At the RPBE on r²SCAN+rVV10 geometries level, (001)-oriented polar orthorhombic Hf0.5Zr0.5O2 (space group Pca2_1) between short-circuited (110)-oriented tungsten electrodes (8 cation planes thick, ordered alloy, bcc W strained to fit the film, abrupt single-domain model, polarization counted from cubic fluorite, with Y in place of all the outermost cations and 1/2 O removed for each outermost cation at its top interface) (remark: not checked against measurements) shows a difference between the polarities in the two interfaces' mean electron barrier (polarized up minus down) of -0.97 eV and an energy difference between the polarities (polarized up minus down) of -0.12 J/m². According to RPBE on r²SCAN+rVV10 geometries, (111)-oriented polar orthorhombic Hf0.5Zr0.5O2 (space group Pca2_1) between short-circuited (0001)-oriented ruthenium electrodes (6 cation planes thick, ordered alloy, hcp Ru strained to fit the film, abrupt single-domain model, polarization counted from cubic fluorite, with 1/2 F added for each outermost cation at its top interface) (remark: not checked against measurements) has a difference between the polarities in the two interfaces' mean electron barrier (polarized up minus down) of 0.09 eV and an energy difference between the polarities (polarized up minus down) of -0.03 J/m². At the r²SCAN+rVV10 level, a short-circuited TiN(111)/Hf0.5Zr0.5O2(001)/TiN(111) capacitor with a polar Pca2_1 film and Ti-terminated electrodes (8 cation planes thick, ordered alloy, rock-salt TiN strained to fit the film, abrupt single-domain model, polarization counted from cubic fluorite, with Ti in place of all the outermost cations at its top interface) (remark: not checked against measurements; sensitive to spin) shows a difference between the polarities in the two interfaces' mean electron barrier (polarized up minus down) of -0.11 eV.